With binary-encounter-Bethe (BEB) theory on Hartree-Fock orbitals with an ωB97M-V threshold, we obtain for gaseous InMe2(NMe3) (name: dimethyl(trimethylamine)indium) (remark: this method missed its lab check) a peak total electron-impact ionization cross section of 20.9 Å². With r²SCAN+rVV10, we obtain for a single Sb adatom on graphene (remark: not checked against measurements) an adsorption energy from the free atom (negative if bound) of -0.167 eV. With r²SCAN on r²SCAN+rVV10 geometries, we obtain for the adsorbed product of the step N2H4 → NHNH2* + H* (N2H4 dissociates at a bond to H) on pristine TiN (100) facet (surface coverage 0.86 nm⁻²) (remark: the program warned about the relaxation's electronic state; the product may have lower forms) a work function with the adsorbate of 2.98 eV. With ωB97X-D3(BJ), we obtain for the Pt(CH2CHCH2)2 + Ga(CH3)3 → Pt(CH2CHCH2)(CH3) + Ga(CH2CHCH2)(CH3)2 TS (ligand exchange, gas phase) (singlet reaction channel) a magnitude of the imaginary frequency of 146 cm-1, a Pt-Ga distance (additional bond between the two reactants) of 2.51 Å, a Pt-Ga Mayer bond order (additional bond between the two reactants) of 0.33 and a total Hirshfeld charge on the first reactant's atoms of 0.16 e. With DFT-r2SCAN, we obtain for an interstitial carbon atom in Al3Cu2 (P-3m1) (with one Cu atom displaced off-site) (remark: not checked against measurements; a lower pair with a displaced host atom isn't counted) a formation energy relative to that of C's most stable site (extreme Cu-rich limit, where a native defect costs no energy) of 0.37 eV, a formation energy relative to that of C's most stable site (extreme Al-rich limit, where a native defect costs no energy) of 0.84 eV and a formation energy relative to that of C's most stable site (chemical potentials midway between their two extremes) of 0.60 eV. With DFT-r2SCAN, we obtain for a Zn atom (bonded to 5 O; 3.20 Å from the defect) at an O vacancy with one H 2.2 Å away (charge -1; as H on metal; the missing O was bonded to 2 Ga and 1 Zn; the metals nearest to the vacant site are Ga at 1.6 Å, Zn at 1.7 Å, Ga at 2.7 Å, Zn at 3.1 Å and Zn at 3.2 Å) in amorphous mixed oxide of indium, gallium and zinc in the atomic proportions 1:1:2 (remark: not checked against measurements; a learned potential made the glass; metals trap two of the electrons, and in HSE06 such forms are almost never as stable as charge +1; includes a lasting rearrangement of the glass; without the cell's charged background, about 0.2 eV higher per unit of positive charge; with the core hole its sign may differ) an initial-state Zn 1s binding-energy shift (relative to its element's mean in the defect-free film) of 0.00 eV and an initial-state Zn 1s binding-energy shift (relative to the same atom without the defect) of 0.34 eV. With r²SCAN on r²SCAN+rVV10 geometries, we obtain for one HF molecule in Si40O70 model of amorphous SiOₓ with x = 1.75 (most favorable site in one cell, center to nearest glass atom 2.74 Å before insertion, shortest contact after insertion 1.77 Å for H–O) (remark: not checked against measurements; the glass is a bond-switching model) a solution energy (from the free gas, negative if bound) of -0.35 eV. With B3LYP-D4/C-PCM with no outer waters, we obtain for aqueous [Hf(C2H4NO2)(OH)(H2O)4]²⁺ (pentagonal bipyramidal, singlet, ligand bound by 1 O on N and 1 carbonyl O, protonated at amide N; ligand, in any protonation state: acetohydroxamate) a bond length from Hf to the ligand's O on N of 2.121 Å, a bond length from Hf to the ligand's carbonyl O of 2.176 Å, a bond length from Hf to hydroxide of 1.928 Å, a shortest bond length from Hf to water of 2.245 Å and a longest bond length from Hf to water of 2.292 Å. Calculations on silicon–carbon bond cleavage by the F⁻ ion in water for SiC or SiCO modeled as the cluster SiF3-CH2CH2SiH3 (1 M etchant, 3 more waters treated explicitly, associative channel, distinct from the lowest-lying path found) with ωB97M-V/C-PCM//B3LYP-D4 (remark: this method missed its lab check) yield a Gibbs energy barrier at 25 °C (largest rise from the reactants or any minimum reached first) of 139.6 kJ/mol. Calculations on a surface O atom (bonded to H and Hf, and to Al of the adsorbate; 0.2 Å below the adsorbate-free surface's top heavy atom) beside the adsorbed product of the step O-H* + AlMe2(OiPr) → O-AlMe(OiPr)* + CH4 on hydroxylated m-HfO2(-111) surface with terminal OH, bridging OH and H2O coverages of 2.3, 2.3 and 2.3 nm⁻² (surface coverage 0.76 nm⁻²) with r²SCAN ΔSCF on r²SCAN+rVV10 geometries (remark: its lab check passed, but had no case like this; the product may have lower forms) yield a core-level O 1s binding energy (from the vacuum level of the adsorbate-free surface, calibrated to one measured line) of 537.33 eV, a core-level O 1s binding-energy shift (relative to the substrate's own line) of 2.59 eV, an initial-state part of the O 1s shift (relative to the substrate's own line) of 1.26 eV and a final-state (screening) part of the O 1s shift (relative to the substrate's own line) of 1.33 eV. Calculations on a calcium–calcium defect pair (Ca_Ga–Ca_Ga) in wurtzite gallium nitride (charge -1, spin 1/2, about Cs symmetry, nucleus: Ca with 4 N at 2.20 to 2.24 Å, part of the defect, 2.24 Å from the atom with the most spin) with DFT-HSE06 yield a quadrupole coupling eQVzz/h of ⁴³Ca of -3.10 MHz, a field-gradient asymmetry η of 0.61, a net spin on the atom (in its Voronoi cell) of 0.037 electrons, a net s spin on the atom (in its PAW sphere) of 0.006 electrons, a net p spin on the atom (in its PAW sphere) of 0.009 electrons and a net d spin on the atom (in its PAW sphere) of 0.023 electrons. With LAK on r²SCAN geometries, we obtain for an O atom (bonded to 2 In and 1 Ga; 3.27 Å from the defect) (the higher in coupling of 2 such) at an O vacancy holding one H (charge -1; as H on metal; the missing O was bonded to 1 In and 2 Ga; nearest metals In at 1.7 Å, Ga at 1.9 Å, Ga at 2.4 Å, In at 3.2 Å and Ga at 3.4 Å) in non-crystalline In-Ga oxide of metal composition In:Ga = 2:1 (remark: such values missed their lab check; a learned potential made the glass; it may ionize in a larger cell; metals trap two of the electrons, and in HSE06 such forms are almost never as stable as charge +1) a quadrupole coupling C_Q of ¹⁷O of 4.96 MHz. With RPBE//rev-vdW-DF2, we obtain for the reaction Al(N(CH3)2)(Cp)* → Al(N(CH3)2)* + (Cp)* on Al-terminated Ni2Al3(10-11) (remark: this method puts whole depositions too far uphill) a reaction energy (each species adsorbed separately) of -0.30 eV. Calculations on N2O* → NO* + N* on Ir(111) with 2.5 nm⁻² of preadsorbed N,N'-dimethylacetamidinate (1.61 nm² cell, Me-amd: N,N'-dimethylacetamidinate) with rev-vdW-DF2 (remark: the barrier may be too high, as the path starts above the reactants' lowest state) yield a N-N distance in the transition state (breaking bond) of 1.64 Å, a magnitude of the transition state's imaginary frequency (rigid slab) of 290 cm-1, a net Bader charge on the adsorbate in the transition state of -1.16 e and a zero-point correction to the forward barrier of -0.05 eV. Calculations on a substitutional iridium impurity at the silicon site in alpha-quartz silica (charge -1, spin 1, about C2 symmetry, nucleus: Ir with 4 O at 1.94 to 1.95 Å, part of the defect and with the most spin) with DFT-HSE06 (remark: transition-metal guests' couplings missed their lab check; much of the isotropic part may be the PAW potential's error; the PAW potential made test molecules' isotropic parts too large; the orbital term is left out, and may be large; the isotropic part lacks core polarization; in a test radical the isotropic part was over 25% off the all-electron value) yield a principal ¹⁹³Ir hyperfine value (smallest in size) of -54.2 MHz, a principal ¹⁹³Ir hyperfine value (middle in size) of -69.9 MHz and a principal ¹⁹³Ir hyperfine value (largest in size) of -82.4 MHz. With r²SCAN on HSE06 geometries, we obtain for Li on Ga's site next to interstitial H in beta-Ga2O3 (C2/m) (charge +1, spin 1, on the Ga site with 4 O at a mean 1.84 Å, about Cs symmetry, nucleus: Ga with 4 O at 1.82 to 1.85 Å, 3.25 Å from the atom with the most spin) a quadrupole coupling eQVzz/h of ⁶⁹Ga of -18.2 MHz and a net spin on the atom (in its Voronoi cell) of -0.004 electrons.